{"compound": "cuprite Cu2O", "system": "Zn_{Cu} center, spin-polarized, total moment 0 μB at charge state +1 and 1 μB at charge state 0", "method": "DD-r2SCAN", "(1+/0) level relative to the valence band maximum [eV]": 1.32, "(1+/0) level's depth below the conduction band minimum [eV]": 0.82}
{"compound": "bixbyite In2O3", "space_group": "Ia-3", "system": "Mg on In's site next to a vacancy of In, on the In site with 6 O neighbours at a mean 2.18 Å and the In site with 6 O neighbours at a mean 2.19 Å, net spin 3 μB at charge +1 and 2 μB at charge 0", "method": "HISS", "remark": "the same atoms are lower as another defect; this method missed its lab check", "(1+/0) level relative to the valence band maximum [eV]": 1.24, "(1+/0) level's depth below the conduction band minimum [eV]": 2.30}
{"compound": "added Mo atom in a-Ge2As3Se5", "system": "lowest-energy site per supercell, averaged over supercells", "method": "HSE06 on r2SCAN geometries", "remark": "not checked against measurements; a learned potential made the glass; the guest binds to a flaw of the glass in some cells", "(3+/1+) level relative to the valence band maximum [eV]": 0.38, "(1+/0) level relative to the valence band maximum [eV]": 0.44}
{"compound": "orthorhombic YF3", "system": "C_{i} center", "method": "DFT-HSE06", "remark": "a lower state may be missing; the host's gap may be too narrow; this method missed its lab check", "(4+/2+) level relative to the valence band maximum [eV]": 3.27, "(4+/2+) level's depth below the conduction band minimum [eV]": 6.96}